DFT results

formula & space group & method & alloy formation enthalpy from the Pmn21 parent compounds Cu₂HgSiO₄ and Cu₂CdSiO₄ [meV/atom] \\
\hline
Cu₄CdHgSi₂O₈ & Pm, monoclinic & SG4 & -0.958 \\